DFT results

[PBEsol on r2SCAN geometries] indium interstitial in amorphous Si₂N₂O, lowest-energy site per supercell, averaged over supercells (remark: not checked against measurements; a learned potential made the glass; charge or spin leaves the guest in some cells; the guest binds to a flaw of the glass in some cells): E(+/0) - E_VBM = 2.18 eV
[r2SCAN+rVV10] Al single atom + V_Se(top) in free-standing 1H-MoSe₂ monolayer, binding site reached from above the sheet: QB(Al) = 0.75 e, Hirshfeld spin population of Al, N↑ − N↓ = 0.81 μ_B, net spin moment = 3 μ_B, d_min(Al–Mo) = 2.74 Å
[rev-vdW-DF2] H-transfer step from adsorbed CH₃CH₂CH to the Ru(101̄1) surface, CH₃CH₂CH* → CH₃CH₂C* + H*: C-H bond length in the transition state (breaking bond) = 1.45 Å, ν_imag of the transition state (magnitude, slab frozen) = 517 cm-1, net Bader charge of the adsorbate at the transition state = -0.38 e, ZPE correction to the forward barrier = -0.08 eV
[transition-state theory on ωB97M-V//PBE0-D3(BJ)] gas-phase reaction SiMe(OMe)3 + HF → SiMeF(OMe)2 + MeOH (remark: not checked against measurements; the barrier from the reactants' complex may be much higher): log10 of the pseudo-first-order rate coefficient (s⁻¹) at 200 °C under 100 Pa of the co-reactant = -3.8, log10 of the pseudo-first-order rate coefficient (s⁻¹) at 300 °C under 100 Pa of the co-reactant = -2.8, log10 of the pseudo-first-order rate coefficient (s⁻¹) at 400 °C under 100 Pa of the co-reactant = -2.0